Crystal  Space group  System  Theory  Result
As2 Cs1 Na1 Pt1  Cmcm  (100) face, 13.6 Å film  DFT-PBEsol  specific surface energy 0.3 J/m2
Ag4 Sc1 Ti1  P4/mmm  (110) face, 9.7 Å film  HSE12  computed VBM–CBM gap 0.0 eV
C1 Co2 Mn1 Sn1  P4/mmm  Ni atom occupying a Co lattice site (Ni_Co), 1 in 12  PBEsol+DMFT  maximum PM-phase persistent d-shell moment 0.900 μB; largest instantaneous d-electron local moment 2.117 μB
Ta5Mo  P-3m1  Mn substituting for Mo, 1 in 6  DFT-r2SCAN  substitution energy 0.8 eV